According to PBE+D3(BJ), HfTi4Se10 [P-3m1, trigonal] (+0.75% uniaxial strain along [1-100]) has a mean atomic volume of 21.3 Å^3/atom.
According to DFT (PBEsol), B4AlNP4 [R3m, rhombohedral] has a calculated band gap of 0.96 eV.
According to PET-OMAD-S (machine-learned potential), Ru4CSi3 [R3, rhombohedral] has a C44 of 74.77 GPa, a polycrystalline Poisson's ratio ν (Hill average) of 0.319, a speed of sound (longitudinal, polycrystalline) of 6.346 km s⁻¹, a polycrystalline transverse sound velocity of 3.272 km s⁻¹ and a Debye temperature from elastic constants of 472.0 K.
According to rigid-ion Morse (force field), BaSrTi2O6 [Amm2, orthorhombic] (+1% uniaxial strain along [100], other dimensions held) (remark: doubtful) has an energy relative to the unstrained structure of 0.916 meV/atom and a uniaxial stress (tension positive) of 2.282 GPa.